{"formula": "Nb16Sn5C12", "sg": "P-6m2", "xc": "r²SCAN+rVV10", "net magnetic moment [μB/atom]": 0.00}